DFT results

compound & observed & functional & a-axis length [Å] & c [Å] & crystallographic density D_x [g/cm³] & average distance from each atom to its closest neighbor [Å] \\
\hline
chalcopyrite ZnSiAs2 & a = 5.59 Å (chalcopyrite), density 4.7 g/cm³ (chalcopyrite) & DFT-PBEsol & 5.594 & 10.93 & 4.724 & 2.387 \\